Computed values

formula; symmetry; case; functional; remark; result
GaN; -; P–F complex (PN–FN), charge +2, Cs symmetry, local vibrational mode: the 3rd highest of 4, in a phonon gap; DFT (r2SCAN); its lab check passed, but had no case like this; "mode frequency (harmonic) 455 1/cm; harmonic mode frequency ω (72-site supercell, Brillouin zone sampled at one point) 458 1/cm"
Ru(0001) covered by a quarter monolayer of hcp-hollow O in a (2×2) structure; -; "band of the bend of CH bonded to two C and Ru (the 5th highest in wavenumber of 5 such; one mode per cell) at the reacting site after the step RuCp2 → C10H9Ru* + H* (RuCp2 dissociates at a C-H bond of a ring), 1.0 nm² cell"; DFT-PBEsol; "such values missed their lab check in r2SCAN+rVV10; the product may have lower forms"; harmonic normal-mode frequency 778 1/cm
Si(110) surface with all other sites capped by H; -; band of the Ge-H stretch of GeH bonded to Ge and two Si (one mode per cell) at the reacting site after the step PH3(g) → PH2* + H* (at two bonded surface atoms (bare Ge and bare Ge)), 1.3 nm² cell; r2SCAN+rVV10; the product may have lower forms; "harmonic normal-mode frequency 2062 1/cm; anharmonic frequency (Morse estimate) 1982 1/cm; harmonic wavenumber with deuterium substituted for hydrogen 1468 1/cm"
amorphous SiO2 surface model (OH coverage = 4.1 nm⁻²); -; band of the umbrella of CH3 bonded to O (3 modes per cell) at the reacting site after the step O-H* + Si(nPr)(OMe)3 → O-Si(OMe)3* + C3H8, 1.5 nm² cell; r2SCAN+rVV10; "such values missed their lab check in r2SCAN+rVV10; one small patch, and a learned potential made the glass; the product may have lower forms"; "intensity-weighted mean harmonic frequency 1471 1/cm; harmonic wavenumber with deuterium substituted for hydrogen 1109 1/cm"
ferroelectric orthorhombic HfO2; -; H–N complex (H(i)–N(O)), charge +2, at a 3-fold site of O, C1 symmetry, local vibrational mode: the highest of 4, mainly a stretch of N-H; DFT (r2SCAN); -; "mode frequency (harmonic) 3427 1/cm; harmonic LVM frequency ω after D-for-H substitution at the defect 2502 1/cm; harmonic LVM frequency (defect nitrogen as ¹⁵N instead of ¹⁴N) 3420 1/cm"
wurtzite ZnO; P63mc; Na on Zn's site next to S on O's site, charge +1, C1 symmetry, further mode above the host's phonon bands: the highest of 3, largest on an O with 4 Zn as neighbours; DFT (r2SCAN); -; mode frequency (harmonic) 629 1/cm
amorphous Si3N4 with 4.3 NH2 and 4.3 NH per nm²; -; band of the scissor of NH2 bonded to Si (4 modes per cell) at the reacting site after the step N-H* + SiMe3(NMe2) → N-SiMe3* + HNMe2, 1.2 nm² cell; DFT-PBEsol; "such values missed their lab check in r2SCAN+rVV10; one small patch, and a learned potential made the glass; the product may have lower forms"; intensity-weighted mean harmonic frequency 1486 1/cm
AlN(10-10) passivated with one OH group on every outermost Al and one H atom on every outermost N; -; gain peak (mostly the O-H stretch of weakly hydrogen-bonded OH bonded to Al) in the infrared difference spectrum (after less before, reacting groups only, field normal to the surface, 20 cm-1 line width) of the step O-H* + SiMe3(NMe2) → O-SiMe3* + HNMe2, 0.9 nm² cell; r2SCAN+rVV10; the product may have lower forms; harmonic normal-mode frequency 3813 1/cm
hydroxylated α-Al2O3(0001) with a bridging OH density of 15.3 nm⁻²; -; band of the umbrella of CH3 bonded to Si (3 modes per cell) at the reacting site before the step O-SiMe3* + AlMe3 → O-AlMe2* + SiMe4 (earlier: SiMe3(NMe2) binds at O-H and loses NMe2 as HNMe2), 1.4 nm² cell; r2SCAN+rVV10; such values missed their lab check in r2SCAN+rVV10; "intensity-weighted mean harmonic frequency 1245 1/cm; harmonic wavenumber with deuterium substituted for hydrogen 992 1/cm"
amorphous InGaZnO4 surface model (OH coverage = 6.9 nm⁻²); -; band of the O-H stretch of OH bonded to Ga and In (one mode per cell) at the reacting site after the step O-H* + O-SiH2(NHtBu)* → (O)2SiH2* + tBuNH2 (earlier: SiH2(NHtBu)2 binds at O-H and loses NHtBu as tBuNH2), 1.2 nm² cell; DFT-PBEsol; "such values missed their lab check in r2SCAN+rVV10; one small patch, and a learned potential made the glass; the product may have lower forms"; harmonic normal-mode frequency 3666 1/cm
hexagonal La2O3; P-3m1; Al on La's site next to a vacancy of La, charge -3, C1 but nearly Cs symmetry, local vibrational mode: the 3rd highest of 4; HSE06 at r2SCAN's lattice; its lab check passed, but had no case like this; mode frequency (harmonic) 632 1/cm
bare Mo(110); -; "band of the antisymmetric stretch of H bonded to Mo and Si (mixed with the symmetric stretch of H bonded to Mo and Si; 2 modes per cell) at the reacting site after the step SiH4 → SiH3* + H*, 1.1 nm² cell"; r2SCAN+rVV10; "such values missed their lab check in r2SCAN+rVV10; the product may have lower forms"; "intensity-weighted mean harmonic frequency 1042 1/cm; harmonic wavenumber with deuterium substituted for hydrogen 748 1/cm"
4H-SiC; P63mc; Ga on Si's site next to Mg on Si's site, 4H polytype, charge -1, Cs symmetry, local vibrational mode: the 3rd highest of 3, mostly of atoms other than the defect's Mg, in a phonon gap; RPBE at r2SCAN's lattice; "its lab check passed, but had no case like this; the ground state's spin is unsure"; mode frequency (harmonic) 652 1/cm
GaAs; -; O–Ga complex (OAs–GaAs), charge -1, Cs symmetry, local vibrational mode: the highest of 2 found about its light atoms; DFT (r2SCAN); -; "mode frequency (harmonic) 391 1/cm; harmonic mode frequency ω (64-site supercell, Brillouin zone sampled at one point) 391 1/cm; harmonic vibrational frequency with ¹⁸O substituted for ¹⁶O at the defect O atom 371 1/cm"